Calculated properties

the reaction Al(CH3)2ClI* → Al(CH3)2Cl* + I* on Al/Cu-terminated η2-CuAl(001) (axes b < c < a) by harmonic transition-state theory on RPBE//rev-vdW-DF2 => log10(k1/s⁻¹), forward step, T = 200 °C 7.7, log10(k1/s⁻¹), forward step, T = 300 °C 8.6, log10(k1/s⁻¹), forward step, T = 400 °C 9.2, log10 of the site-normalized backward rate constant in s⁻¹ at unit coverages, 300 °C 6.9
reaction Ru(chd)(CO)3* → Ru(chd)(CO)2* + CO* on Al-terminated RuAl(100) precovered with 16.1 H per nm², 1.61 nm² cell, chd: 1,3-cyclohexadiene by harmonic transition-state theory on optB88-vdW//rev-vdW-DF2 (remark: the same calculation in rev-vdW-DF2 missed its lab check on clean surfaces' barriers; the saddle has no imaginary mode on a rigid slab; the saddle is mainly another motion than the bond's breaking; may be too fast, as any rise to the separated fragments isn't counted) => log10(k1/s⁻¹), forward step, T = 200 °C 6.3, log10(k1/s⁻¹), forward step, T = 300 °C 7.2, log10(k1/s⁻¹), forward step, T = 400 °C 7.8, log10 of the reactive sticking probability at 300 °C, assuming no blocking by the layer 0.0
fragmentation of surface-bound RhH(PF3)4 into surface-bound RhH(PF3)3 and PF3 on the (111) face of rhodium initially covered by 1.9 PF3/nm², 1.57 nm² cell by harmonic transition-state theory on r2SCAN+rVV10//rev-vdW-DF2 (remark: the same calculation in rev-vdW-DF2 missed its lab check on clean surfaces' barriers; the slab's lower magnetic state isn't used; may be too fast, as any rise to the separated fragments isn't counted) => log10(k1/s⁻¹), forward step, T = 200 °C 12.0, log10(k1/s⁻¹), forward step, T = 300 °C 12.1, log10(k1/s⁻¹), forward step, T = 400 °C 12.1, log10 of the reactive sticking probability at 300 °C, assuming no blocking by the layer 0.0
reaction Ir(C2H4)2(Cp)* + H* → Ir(C2H4)2* + CpH* on Ir(211) by harmonic transition-state theory on RPBE//rev-vdW-DF2 (remark: an adsorbate's ring lies on the surface, and has nearly left its metal; a lower path, on which other bonds change too, may exist; the path's real top is probably higher; only an estimate, as no saddle converged) => log10 k_fwd (s⁻¹ per site, unit coverages) at 200 °C -4.3, log10 k_fwd (s⁻¹ per site, unit coverages) at 300 °C -1.2, log10 k_fwd (s⁻¹ per site, unit coverages) at 400 °C 0.9
CH3C(CH2)CH3* → CH3C(CH2)CH2* + H* on the Al-terminated NiAl(100) surface by harmonic transition-state theory on rev-vdW-DF2 (remark: this method missed its lab check on barriers) => log10(k1/s⁻¹), forward step, T = 200 °C 2.8, log10(k1/s⁻¹), forward step, T = 300 °C 4.5, log10(k1/s⁻¹), forward step, T = 400 °C 5.7, log10 of the site-normalized backward rate constant in s⁻¹ at unit coverages, 300 °C 0.5, log10 of the reaction probability per incident gas molecule at 300 °C 0.0
the reaction Co(iPr-dad)2* → Co(iPr-dad)* + iPr-dad* on Co/Si-terminated CoSi(100) precovered with 5.1 Cl per nm², 1.56 nm² cell, iPr-dad: 1,4-diisopropyl-1,4-diazabutadiene by harmonic transition-state theory on r2SCAN+rVV10//rev-vdW-DF2 (remark: the same calculation in rev-vdW-DF2 missed its lab check on clean surfaces' barriers; the energy of spin polarization is rev-vdW-DF2's; the barrier may be far too high, as the path may not begin at the reactant's lowest pose; the surface itself rearranges; the layer rearranges into a higher form than its reference, and a lower one may exist; a lower path may have been missed; DFT didn't follow the whole path; the slab's lower magnetic state isn't used; may be too fast, as any rise to the separated fragments isn't counted; may be off by tenths of an eV, from the treatment of spin) => log10(k1/s⁻¹), forward step, T = 200 °C -15.4, log10(k1/s⁻¹), forward step, T = 300 °C -10.6, log10(k1/s⁻¹), forward step, T = 400 °C -7.2
elementary step COOH* → CO* + OH* on Ti5Si3(0001) with mixed Si/Ti termination by harmonic transition-state theory on rev-vdW-DF2 (remark: this method missed its lab check on barriers; the program warned about an electronic state) => log10(k1/s⁻¹), forward step, T = 200 °C 11.4, log10(k1/s⁻¹), forward step, T = 300 °C 11.6, log10(k1/s⁻¹), forward step, T = 400 °C 11.8, log10 of the site-normalized backward rate constant in s⁻¹ at unit coverages, 300 °C -8.2
the reaction Ir(CH2CHCH2)* → Ir(CH2CHCH)* + H* on Si-terminated IrSi(011) (axes b < a < c) precovered with 15.3 Si per nm², 1.57 nm² cell by harmonic transition-state theory on optB88-vdW//rev-vdW-DF2 (remark: the same calculation in rev-vdW-DF2 missed its lab check on clean surfaces' barriers; the surface itself rearranges; an adsorbed state may be short-lived; the layer is metastable) => log10(k1/s⁻¹), forward step, T = 200 °C -10.8, log10(k1/s⁻¹), forward step, T = 300 °C -6.6, log10(k1/s⁻¹), forward step, T = 400 °C -3.7